DFT results

| Compound | Symmetry | Method | Remark | Formation energy [eV per atom] |
|---|---|---|---|---|
| ordered ZnSe₀.₇₅Te₀.₂₅ | P3m1, No. 156 | r2SCAN meta-GGA | - | -0.75 |
| KGaH | R3̄m, No. 166 | HSE06 hybrid DFT | doubtful: it includes the strain energy of another functional's geometry | -0.20 |